We ran DFT (PBEsol) on Ge$_3$SiSn$_4$ in P3m1 and found that its formation energy is 0.06 eV/atom.

We ran DFT-LDA on BaLi$_2$Pd in R$\bar{3}$m (remark: doubtful: it includes the strain energy of another functional's geometry) and found that its formation energy is -0.17 eV/atom.